Computed values

BaMgCu2V2O8 in P-3 by HSE06+BSE → binding energy of the lowest direct exciton 0.920 eV, energy of the lowest bright exciton 2.558 eV
hafnium vanadium carbide HfV2C2 in R-3m by HSEsol → density of states within about 0.2 eV of the Fermi level 0.240 states/eV per atom